Calculated properties

Within vdW-DF3-opt2, the Pt3Pd2Zn4(10-11) surface [P-3m1] (film thickness 10.1 Å) (remark: doubtful: it includes the strain energy of another functional's geometry) is found to have a specific surface energy of 1.70 J/m2. Within hybrid DFT (HSE06), Zr4Sb2AsP [P-3m1] is found to have a computed band gap of 0.00 eV. A nitrogen atom occupying an oxygen lattice site (N_O) (site 2 of 2) in a sheet of MoO2Cl2 (molybdenum dichloride dioxide) (25% N doping) was studied in DFT-LDA, where its net spin magnetic moment per cell equals 1 μB and its maximum spin magnetic moment on a single atom equals 0.322 μB. Within MACE-MPA-0 (machine-learned potential), RuRh4Ni [Pm] is found to have a volume per atom of 13.6 A^3/atom. Within hybrid DFT (HSE06), the (110) surface of CoPt5Ni4 [P4/mmm] (7.6 Å film) is found to have a density of states within about 0.2 eV of the Fermi energy of 0.360 states/eV per atom, a spin polarisation near the Fermi level of -18.33 % and a maximum spin magnetic moment on a single atom of 2.509 μB. A phosphorus atom occupying a carbon lattice site (P_C) in CaC2-type yttrium dicarbide (on 1 of 16 sublattice sites) was studied in DFT (PBEsol), where its density of states within about 0.4 eV of the Fermi energy equals 0.255 states/eV per atom. Within DFT (r2SCAN), MgSiPAs [I2_12_12_1] is found to have a CBM effective mass of 0.34 m_0. A phosphorus atom occupying a sulfur lattice site (P_S) (next to 3 Sn) in Sn2Mo2S5Se3 [Cm] (on 1 of 15 sublattice sites) was studied in HSEsol (remark: doubtful), where its net spin magnetic moment per cell equals 0.000 μB and its maximum spin magnetic moment on a single atom equals 0.228 μB. Within hybrid DFT (HSE06), the KYTe2(10-10) surface [R-3m] (film thickness 5.1 Å) is found to have a conduction band minimum below the vacuum level of 2.98 eV. Within hybrid DFT (HSE06), the TaRuSi(010) surface [Pnma] (film thickness 5.8 Å) is found to have a density of states within about 0.2 eV of the Fermi energy of 0.619 states/eV per atom. A neutral copper-site vacancy (V_Cu) (site 1 of 2) in YPd6Cu6 [C2/m] (26-atom supercell, elemental reference states) was studied in hybrid DFT (HSE06) (remark: doubtful: it includes the strain energy of another functional's geometry), where its defect formation energy equals 1.12 eV. CrTiHfN3 [P3m1] was studied in MACE-MPA-0 (machine-learned potential) (remark: not the ground state), where its volume per atom equals 9.8 A^3/atom. A neutral antimony self-interstitial (Sb_i) in Ca3SbBr3 [Pm-3m] (28 atoms/cell) was studied in DFT (PBEsol), where its largest atomic shift in the host crystal equals 1.640 Å. Within r2SCAN+rVV10, a neutral O vacancy in calcite-type FeBO3 [R-3c] (40-atom cell) is found to have a net spin magnetic moment per cell of 0.010 μB and a maximum spin magnetic moment on a single atom of 3.902 μB. NaFeAlH6 [P312] was studied in WC, where its computed maximum bandgap in the neighbourhood of the Fermi energy equals 1.126 eV and its computed HOMO-LUMO gap equals 1.126 eV. The (11-20) surface of RbScTe2 [P63/mmc] (4.3 Å film) was studied in r2SCAN+D3(BJ), where its ionisation energy equals 5.01 eV.